Calculated properties

Task: estimate the DFT-PBEsol result for neutral antisite Pd on the Si sublattice (Pd_Si) in Pd₂Si (space group P4/nmm) (24-atom cell).
Answer: near-Fermi-level density of states (DOS, window half-width ≈ 0.4 eV) 0.400 states/eV per atom

Task: estimate the DFT (r2SCAN) result for Ru2Co (space group P-3m1).
Answer: length of lattice vector a 2.652 Å and unit-cell parameter c 6.362 Å